Mg3PdGa2Al3 in P-62m was studied in DFT (r2SCAN) (remark: without LO-TO splitting), where its highest optical phonon frequency at Γ equals 305 1/cm. Sn3Ge2Si in P3m1 was studied in DFT (PBEsol), where its volume equals 28.1 Å³ per atom. Within PET-OMAD-S (machine-learned potential), Ti2NbCo4Ge4 in Immm (+1.5% biaxial strain parallel to (010), zero out-of-plane strain) is found to have an energy difference ΔE with respect to the unstrained lattice of 7.627 meV per atom and a direction-averaged in-plane stress σip (positive for tension) of 5.878 GPa. NiAu5Ga2Bi2 in P3m1 was studied in DFT (r2SCAN) (remark: doubtful: it includes the strain energy of another functional's geometry), where its formation energy per atom equals 0.02 eV atom⁻¹. Within GFN1-xTB (tight binding), GeSi5 in Fmm2 is found to have a volume of 23.5 Å³ per atom. Within vdW-DF-cx, Sc2Pd4ZnIn in R-3m is found to have a N(E) within ~0.2 eV of EF of 0.543 states/eV per atom. Ag2SiS3 in Cc (keeping the Ag2GeS3 lattice) was studied in DFT (r2SCAN), where its mh* (harmonic average over directions) equals 1.484 m_0. CrPd2 in P21/m (-1.2% biaxial strain in the (001) plane) was studied in DFT (PBEsol), where its N(E) within ~0.4 eV of EF equals 1.129 states/eV per atom, its max. atomic spin moment ms equals 2.740 Bohr magnetons, its energy difference ΔE with respect to the unstrained lattice equals 3.089 meV per atom and its direction-averaged in-plane stress σip (positive for tension) equals -2.918 GPa.